DFT results

Q: What does HSE06+D3(BJ) give for an atomically thin sheet of Hf2TaSe4Te2 (C2/m) (1L nanosheet)?
A: The density of states within about 0.2 eV of the Fermi level is 0.272 states/eV per atom.

Task: estimate the sX-LDA result for the Ca2MgO3 (11-20) surface (P-3m1) (6.5 Å thin film) (remark: doubtful: it includes the strain energy of another functional's geometry).
Answer: surface energy 1.7 J/m2